We ran PBEsol on the neutral Rb vacancy in RbHS [Cmcm, no. 63] (24-atom simulation cell) (remark: doubtful: the moment doesn't fit the electron count, so bands are partly filled on this k-mesh) and found that its total magnetization of the cell is 0.779 Bohr magnetons and its maximum local spin moment is 0.017 Bohr magnetons. When a neutral Sb-on-In antisite defect (site 7 of 8) in ordered InP$_{0.5}$As$_{0.25}$Sb$_{0.25}$ [Pm, no. 6] (32-atom simulation cell) is calculated with r2SCAN+D4 (remark: doubtful), the total magnetization of the cell is 0.111 Bohr magnetons and the maximum local spin moment is 0.021 Bohr magnetons. When a neutral Mn vacancy in CsMnF4 [P4/n] (24-atom cell) is calculated with r2SCAN+rVV10, the total magnetization of the cell is 11 Bohr magnetons and the maximum local spin moment is 3.324 Bohr magnetons. We ran r2SCAN+rVV10 on As incorporated on the W sublattice in 2H-WTe$_2$ [P6$_3$/mmc, no. 194] (substitution level 1/8) (remark: doubtful) and found that its total magnetization of the cell is 0.333 Bohr magnetons and its maximum local spin moment is 0.176 Bohr magnetons. We ran r2SCAN on a neutral Cs self-interstitial in CsGaH$_4$ [Pnma, no. 62] (48-atom simulation cell) (remark: doubtful: the moment doesn't fit the electron count, so bands are partly filled on this k-mesh) and found that its total magnetization of the cell is 0.750 Bohr magnetons and its maximum local spin moment is 0.029 Bohr magnetons. When Cr substituting for V in MgV2P2O10 [C2/m] (1 in 6) is calculated with r2SCAN, the total magnetization of the cell is 7 Bohr magnetons and the maximum local spin moment is 1.657 Bohr magnetons. When the neutral I vacancy (site 1 of 2) in beta-BiI [C2/m, no. 12] (24-atom simulation cell) is calculated with LDA (remark: doubtful), the total magnetization of the cell is 0.000 Bohr magnetons and the maximum local spin moment is 0.000 Bohr magnetons. We ran optB86b-vdW on Pb incorporated on the P sublattice (site 1 of 2) in CaP [P$\bar{6}$2m, no. 189] (substitution level 1/18) (remark: doubtful) and found that its total magnetization of the cell is 0.498 Bohr magnetons and its maximum local spin moment is 0.145 Bohr magnetons. When Ba incorporated on the Rb sublattice (6-fold site) in Rb$_3$RhH$_6$ [Fm$\bar{3}$m, no. 225] (substitution level 1/12) is calculated with r2SCAN (remark: doubtful), the total magnetization of the cell is 1 Bohr magnetons. We ran MS-PBEl on a neutral W-on-Zr antisite in ZrW2O8 [Pmn21] (44-atom cell) and found that its total magnetization of the cell is 2.002 Bohr magnetons and its maximum local spin moment is 1.276 Bohr magnetons. When Sb incorporated on the Cu sublattice in ilmenite-type CuVO$_3$ [R$\bar{3}$, no. 148] (substitution level 1/8) is calculated with HSE06, the total magnetization of the cell is 2 Bohr magnetons and the maximum local spin moment is 1.139 Bohr magnetons. We ran HSE06+D3(BJ) on As incorporated on the Se sublattice (site 3 of 3) in Hf$_3$Sn$_2$S$_7$Se$_3$ [P3m1, no. 156] (substitution level 1/9) (remark: doubtful: the k-mesh, or the interpolation on it, may be too coarse) and found that its total magnetization of the cell is 0.000 Bohr magnetons and its maximum local spin moment is 0.000 Bohr magnetons.